According to r2SCAN molecular dynamics, the recoil ejection of H from the surface of HF-modified (5.5 nm⁻²) reconstructed a-SiO2 surface with free OH (kick along the outward normal to the H atom and not to its ligands, which has 1 H-F bond to the surface or its ligands and lies 2.42 Å below the highest atom, 1.45 nm² cell at 0 K) (remark: not checked against measurements; a learned potential made the glass) has an estimated asymptotic outward kinetic energy of H for an initial recoil energy of 6.378 eV of 0.16 eV and an estimated asymptotic outward kinetic energy of H for an initial recoil energy of 8.752 eV of 2.61 eV.
At the r2SCAN molecular dynamics level, the recoil ejection of H from the surface of hydroxylated MgO(111), with 13.1 bridging OH per nm² (H recoil perpendicular to and away from the surface, outermost site, 1 H–O surface bond, cell area 0.91 nm², 0 K) (remark: not checked against measurements) shows an estimated asymptotic outward kinetic energy of H for an initial recoil energy of 5.644 eV of 0.09 eV and an estimated asymptotic outward kinetic energy of H for an initial recoil energy of 7.775 eV of 2.34 eV.